Simulation summary

Crystal  System  Theory  Integrated spin density summed over all Al sites [electrons]  Integrated spin density summed over all Hf sites [electrons]  Integrated spin density summed over all La sites [electrons]  Integrated spin density summed over all O sites [electrons]
α-Al₂O₃  complex formed by La incorporated on the Al sublattice and Hf incorporated on the Al sublattice, charge 0, spin 1/2, about C3 symmetry  PBEsol on HSE06 geometries  0.03  0.47  0.18  0.31